Ru3Rh intermetallic (space group P63/mmc), (0001) surface by PBEsol → work function 5.24 eV
bismuth copper oxide (BiCuO2) (space group R-3m) by r2SCAN+rVV10 → volumetric mass density 7.43 g/cm3, energy above the convex hull of competing phases 165 meV/atom, cohesive energy (E_coh) 3.99 eV per atom